## K2BaRhO4 (I-4m2)
r2SCAN meta-GGA results
mean Bader charge (K): 0.82 e
mean Bader charge (Ba): 1.58 e
mean Bader charge (Rh): 1.28 e
mean Bader charge (O): -1.13 e

## C16H6O10V2 (I4122)
r2SCAN+rVV10 results
site moments (V): 0.79 μB

## LaPdF6 (P-1)
r2SCAN meta-GGA results
mean Bader basin volume (La): 17.8 Å³
mean Bader basin volume (Pd): 12.7 Å³
mean Bader basin volume (F): 13.0 Å³

## LaMg9Zn3 (C2/m)
r2SCAN meta-GGA results
interband ε2 (0.5 eV): 86
interband ε2 (0.75 eV): 70
interband ε2 (1 eV): 60
interband ε2 (1.25 eV): 57
interband ε2 (1.5 eV): 46
interband ε2 (2 eV): 22

## Ti2TaPb (P4/mmm)
r2SCAN meta-GGA results
interband ε2 (3 eV): 19
interband ε2 (5 eV): 12

## CsAg2SnCl8 (P-1)
r2SCAN+rVV10 results
distance to the next valence band of its spin: 0.10 eV

## VRu3Si (Cmcm)
r2SCAN meta-GGA results
mean interband ε2 from 800 to 2500 nm: 38

## Mg6Pd10Ag (P-31m)
r2SCAN meta-GGA results
formation energy: -0.51 eV/atom

## CeHg2F8 (I-42m)
r2SCAN + SOC results
valence spin splitting: 39 meV
conduction spin splitting: 15 meV
conduction spin splitting coefficient α: 0.06 eV Å

## Eu4Pa3O12 (P1)
r2SCAN meta-GGA results
net magnetic moment: 1.42 μB/atom

## CaPtP2 (P2/m)
r2SCAN meta-GGA results
mean Bader charge (Ca): 1.46 e
mean Bader charge (Pt): -0.57 e
mean Bader charge (P): -0.44 e

## Ag6MnCl12 (R-3)
r2SCAN+U+rVV10 results
nearest neighbours (Mn–Cl): 2.43 Å
nearest neighbours (Ag–Cl): 2.46 Å

## Pd2AuSb (P4/mmm)
r2SCAN meta-GGA results
volume: 17.5 Å³/atom

## Y2Co2Te (P6_3/mmc)
r2SCAN + SOC results
orbital moments (spins along c, Y): -0.002 μB
orbital moments (spins along c, Co): 0.063 μB
orbital moments (spins along a, Y): -0.002 μB
orbital moments (spins along a, Co): 0.064 μB

## Au2PdGa (Fmmm)
r2SCAN meta-GGA results
field gradient Vzz (Pd): 5.90 ×10²¹ V/m²
field gradient's asymmetry (Pd): 0.65
quadrupole coupling size (Pd): 94.1 MHz
highest NQR line (Pd): 26.4 MHz
field gradient Vzz (Ga): -4.97 ×10²¹ V/m²
field gradient's asymmetry (Ga): 0.64

## Ta2VRu (Fm-3m)
r2SCAN meta-GGA results
nearest neighbours (Ta–Ru): 2.73 Å
nearest neighbours (Ta–V): 2.73 Å